a-Si0.5Y0.5O1.27N0.32 on top of 4H-SiC; r2SCAN (remark: a learned potential made the glass); insulator density: 3.88 g/cm³; insulator's optical permittivity: 3.31
BiHf2InO8 (P2); PBEsol; density: 8.88 g/cm³; energy above competing phases: 57 meV/atom
Fm-3m NaCl(110) on P-3m1 SnS2(0001); r²SCAN+rVV10; work of separation: 0.199 J/m²; shortest distance across: 3.20 Å; interface dipole: 0.0665 eV
Pd2Si(0001) on cubic C(111); r²SCAN+rVV10; shortest distance across: 1.99 Å
ML GeSe/WSi2(110) interface; r²SCAN+rVV10 with HSE06 band edges (remark: this method failed a lab check: a barrier's change between two contacts, against spectra); electron barrier: 0.725 eV; hole barrier: 1.14 eV
SnS2(0001) on HfS2(0001), coincidence cell 2; r²SCAN+rVV10; work of separation: 0.238 J/m²; shortest distance across: 3.40 Å; interface dipole: -0.0472 eV
Sc5Ti3Mo2B14C3 (P3m1); r2SCAN; magnetic moment: 0.00 μB/atom
Cd3GeO5 (P21); r2SCAN; density: 6.57 g/cm³; energy above competing phases: 20 meV/atom; cohesive energy: 3.84 eV/atom
Ca on CdZnTe2(001); r²SCAN with HSE06 band edges (remark: this method failed a lab check: a barrier's change between two contacts on one III–V crystal; this method failed a lab check: a barrier's change between two nitrides or other such compounds on Si or Ge); electron barrier: -0.0908 eV; hole barrier: 1.57 eV
Ba solute in Cu at 900 K; r2SCAN; free energy of segregation to grain boundaries: -2.22 eV; segregation energy at the deepest site: -2.83 eV; volume added per dissolved atom: 25.4 Å³
Zr3Ti3BeGe2 (P-62m); PBEsol; formation energy: -0.57 eV/atom
Ag(111) on CaSnF6(01-12); r²SCAN+rVV10 (remark: this method failed a lab check: work of separation); work of separation: 0.364 J/m²
SrBi2O4(100) on top of Ba2SnO4(001); r²SCAN+rVV10 with HSE06 band edges; valence offset (film less substrate): -0.591 eV; conduction offset (film less substrate): -1.48 eV
Pbcn V2C(111) on Fm-3m CaO(100); r²SCAN+rVV10 with HSE06 band edges (remark: this method failed a lab check: a barrier's change between two metals on one substrate); electron barrier: 1.76 eV; hole barrier: 3.55 eV
WTeS/MoSTe van der Waals heterostructure; r²SCAN+rVV10; binding energy: 18.3 meV/Å²; spacing: 3.64 Å; interface dipole: 0.149 eV
SnO2(110) on AlInP2(100) [zincblende (110)], coincidence cell 3; r²SCAN+rVV10; work of separation: 1.83 J/m²; shortest distance across: 1.67 Å; interface dipole: 0.810 eV
KF(100) on Sr3P2O8(01-12); r²SCAN+rVV10; work of separation: 0.581 J/m²; shortest distance across: 2.40 Å; interface dipole: -1.21 eV
Al2BCuS7Si (P31); r2SCAN; magnetic moment: 0.00 μB/atom
Co2Te2Y3 (P-3m1); r²SCAN+rVV10; bulk modulus: 75 GPa
Fm-3m NaF(100) on P42/ncm AuBr(001); r²SCAN+rVV10 with HSE06 band edges; valence offset (film less substrate): -2.85 eV; conduction offset (film less substrate): 3.48 eV
InTi2W (P4/mmm); r2SCAN; shear modulus: 71 GPa; Young's modulus: 183 GPa
hexagonal MoS2(0001) on top of B6O(0001); r²SCAN+rVV10 with HSE06 band edges; valence offset (film less substrate): 2.14 eV; conduction offset (film less substrate): 0.787 eV
PtSe2/MoSTe van der Waals heterostructure; r²SCAN+rVV10 with HSE06 band edges (remark: this method failed a lab check: barrier for holes); hole barrier from the lower sheet into the upper: 0.916 eV
Fm-3m NaBr(100) on Fm-3m LiI(100), fit 2; r²SCAN+rVV10; work of separation: 0.173 J/m²; shortest distance across: 2.65 Å; interface dipole: -0.370 eV